According to r²SCAN+rVV10, the reaction AlMe2(OiPr) → AlMe(OiPr)* + Me* (dissociative adsorption) on bare (101) surface of anatase TiO2 (1.16 nm² supercell) has a slab HOMO energy vs. vacuum before reaction of -7.85 eV, a lowest unoccupied orbital energy of the unreacted slab on the vacuum scale of -4.97 eV and a μ_z(TS) − μ_z(initial surface) per cell with z pointing out of the surface of 0.58 e Å.

According to r²SCAN+rVV10, the reaction O-H* + ZrCp(NMe2)3 → O-Zr(NMe2)3* + CpH (first ligand exchange) on OH-terminated α-cristobalite SiO2(101) with 4.9 OH nm⁻² as single silanols (1.63 nm² supercell) has a slab HOMO energy vs. vacuum before reaction of -8.31 eV, a lowest unoccupied orbital energy of the unreacted slab on the vacuum scale of -1.60 eV, a μ_z(TS) − μ_z(initial surface) per cell with z pointing out of the surface of 0.50 e Å and a Hirshfeld (stockholder) charge of the reacting H atom in the transition structure of 0.07 e.

According to r²SCAN+rVV10, the reaction SiH(NMe2)3 → SiH(NMe2)2* + NMe2* (dissociative adsorption) on bare Si(100), with buckled dimers (p(2×2)) (1.18 nm² cell) (remark: its k-points omit Γ, so the gap may be too wide) has a slab HOMO energy vs. vacuum before reaction of -5.35 eV and a lowest unoccupied orbital energy of the unreacted slab on the vacuum scale of -4.90 eV.

At the r²SCAN+rVV10 level, the etch step (*N)(*O)2Si(NH2) + HCl(g) → (*N)(*O)2SiCl + NH3(g) (HCl replacing NH2) on amorphous Si2N2O with 1.7 NH2, 3.4 OH and 3.4 NH per nm² (at the Si that starts bonded to O at 1.63, O at 1.64, N at 1.71 and N at 1.72 Å, whose 1.71 Å bond breaks, 1.18 nm² cell) (remark: its edge-sharing tetrahedra may be unusually reactive; one patch of a glass that a learned potential made; one site of one small amorphous model; the surface is metastable, as it has a lower form) shows a vacuum-aligned highest occupied level of the product slab, free of gaseous products of -6.01 eV, a lowest unoccupied energy level of the slab relative to vacuum after the reaction step and removal of any gaseous product of -1.52 eV and a change in supercell dipole along the outward surface normal, from the pre-reaction surface to the post-reaction surface free of gaseous products of -0.27 e Å.

According to r²SCAN+rVV10, the etch step CF3I(g) → CF3 (on 1 O) + I (on 3 In) (CF3I breaking its C-I bond) on pristine (111) facet of bixbyite-phase In2O3 (1.78 nm² surface cell) has a slab HOMO energy vs. vacuum before the reaction step of -6.52 eV, a slab conduction band minimum (CBM) including surface states, relative to vacuum, before reaction of -5.13 eV and a change in the slab's outward dipole per simulation cell on going from the unreacted surface to the saddle point of 0.22 e Å.

According to r²SCAN+rVV10, the etch step (*Ge)2(*SiH)Ge• + SF4(g) → (*Ge)2(*SiH)GeF + SF3(g) (the dangling bond taking F from SF4) on (100)-oriented Si0.5Ge0.5 with a 2×1 surface whose dimer atoms each carry one H (1.22 nm² surface cell) (remark: a structure isn't fully relaxed; its k-points omit Γ, so the gap may be too wide; one random arrangement of the alloy) has a vacuum-aligned highest occupied level of the product slab, free of gaseous products of -5.38 eV and a lowest unoccupied energy level of the slab relative to vacuum after the reaction step and removal of any gaseous product of -3.73 eV.

At the r²SCAN+rVV10 level, the etch step (*Ge)GeF3 → *GeF + GeF2(g) (GeF2 leaving; once the site has reacted with 2 HF) on (100) germanium with a 2×1 dimer reconstruction and every dimer atom singly H-terminated (1.28 nm² surface cell) (remark: its k-points omit Γ, so the gap may be too wide) shows a slab HOMO energy vs. vacuum before the reaction step of -5.47 eV and a slab conduction band minimum (CBM) including surface states, relative to vacuum, before reaction of -3.99 eV.

According to r²SCAN+rVV10, the etch step (*N)2(*NH)SiF + HF(g) + NH3(g) → (*N)2SiF2···*NH2 + NH3(g) (HF adding across the Si-N back bond (to *NH), with NH3 as the proton's relay) on amorphous Si3N4 surface bearing 4.3 fluorine atoms and 4.3 NH groups per square nanometer (Si with F at 1.59 Å and N at 1.69, 1.80 and 1.84 Å in the initial state, 1.16 nm² per cell) (remark: one patch of a glass that a learned potential made; one site of one small amorphous model; the surface is metastable, as it has a lower form) has a slab HOMO energy vs. vacuum before the reaction step of -6.24 eV and a slab conduction band minimum (CBM) including surface states, relative to vacuum, before reaction of -2.20 eV.